Computed values

PBEsol gives nickel at an interstitial site (Ni_{i}) in AlAs (zero net charge) (remark: rough, as an atom is too loosely held to be harmonic) a spring constant along the Ni–As axis for each of the 3 nearest As atoms of 3.6 eV/Å², a spring constant along the Ni–Al axis for each of the 3 nearest Al atoms of 2.1 eV/Å² and a spring constant along the line from nickel to the 4th closest arsenic atom of -0.1 eV/Å². PBEsol gives interstitial Ni in zinc-blende GaAs [F-43m] (neutral) (remark: rough, as an atom is too loosely held to be harmonic) a spring constant along the Ni–As axis for each of the 3 nearest As atoms of 3.2 eV/Å² and a spring constant along the Ni–Ga axis for each of the 3 nearest Ga atoms of 2.8 eV/Å².